Calculated properties

HSE06 hybrid DFT run on zinc-blende GaP in F-43m, pair made of gallium-site cadmium and gallium-site cadmium, charge -1, spin 1/2, about C2v symmetry, nucleus: P with 4 Ga at 2.35 to 2.36 Å, 6.61 Å from the atom with the most spin, mean of 4 alike (remark: the isotropic part lacks core polarization) finished: ³¹P A-tensor principal component of least magnitude = 1.65 MHz, ³¹P hyperfine parameter A_yy (principal value of intermediate magnitude) = 1.71 MHz, largest-magnitude principal value of the ³¹P hyperfine tensor = 17.5 MHz